* magnesium vanadium oxide (MgV3O7) (space group #62), (100)-oriented surface, outermost layer Mg, subsurface 2 O, O and 2 V, from the bulk band edges: HSE06 conduction band minimum below the vacuum level 1.69 eV
* InF3 (indium trifluoride) (space group #167), (0001)-oriented surface, outermost layer half a layer of F, subsurface In, from the bulk band edges: r2SCAN conduction band minimum below the vacuum level 6.64 eV
* Al2SiTe(001) slab (space group #122), outermost layer half a layer of Al, subsurface SiTe, from the bulk band edges: HSE06 conduction band minimum below the vacuum level 3.78 eV
* barium strontium gold arsenide (BaSrAuAs) (space group #216), (111)-oriented surface, outermost layer half a layer of Au, subsurface Sr, from the bulk band edges: r²SCAN+rVV10 conduction band minimum below the vacuum level 2.65 eV
* Sr2CuAgAs2 (space group P-6m2), (0001) surface, ending in half a plane of Sr over CuAs, from the bulk band edges: r2SCAN (remark: The ionisation energy lies outside the usual range, so it may be wrong) conduction band minimum below the vacuum level 1.27 eV
* zirconium ruthenium antimonide (Zr2Ru3Sb2) (space group #160), (01-15)-oriented surface, outermost layer Sb, subsurface Ru, from the bulk band edges: r2SCAN conduction band minimum below the vacuum level 3.31 eV
* IrGa3 (space group P42/mnm), (100) surface, ending in 2 Ga over 2 Ga and Ir, from the bulk band edges: r2SCAN conduction band minimum below the vacuum level 4.32 eV
* CaTi5O11 (space group Pnma), (100) surface, ending in 2 O over 2 Ti and 3 O, from the bulk band edges: r2SCAN conduction band minimum below the vacuum level 3.65 eV